First-principles data

compound  space group  functional  result
layered perovskite Sr2VO4  -  r²SCAN+U  mean Bader charge (Sr) 1.59 e; mean Bader charge (V) 2.19 e; mean Bader charge (O) -1.34 e
monoclinic LiInGe2O6  C2/c  r²SCAN  mean Bader charge (Li) 0.91 e; mean Bader charge (In) 2.02 e; mean Bader charge (Ge) 2.50 e; mean Bader charge (O) -1.32 e
orthorhombic Cr2RhWO8  Cmmm  r²SCAN+U  mean Bader charge (Cr) 1.96 e; mean Bader charge (Rh) 1.60 e; mean Bader charge (W) 3.24 e; mean Bader charge (O) -1.10 e
cubic Zr4Ir7Si6  Im-3m  r²SCAN  mean Bader charge (Zr) 1.84 e; mean Bader charge (Ir) -1.45 e; mean Bader charge (Si) 0.47 e